Calculated properties

| crystal | system | method | remark | initial-state O 1s binding-energy shift (relative to its element's mean in the defect-free film) [eV] | initial-state O 1s binding-energy shift (relative to the same atom without the defect) [eV] |
|---|---|---|---|---|---|
| amorphous-phase InGaZnO₄ | O atom (bonded to 1 In and 2 Ga; 2.50 Å from the defect) at an O vacancy (charge 0; the missing O was bonded to 1 In and 2 Ga; nearest metals Ga at 1.9 Å, In at 2.2 Å, Ga at 3.0 Å, In at 3.0 Å and Zn at 3.5 Å) | r²SCAN | not checked against measurements; a learned potential made the glass; includes a lasting rearrangement of the glass; with the core hole its sign may differ | 0.01 | -0.28 |